Computed values

At the PBEsol level, CdGePBi (R3m) shows a heat of formation of 0.08 eV atom⁻¹.
At the optB88-vdW level, TaSbO5 (I4mm) shows a heat of formation of -1.87 eV atom⁻¹.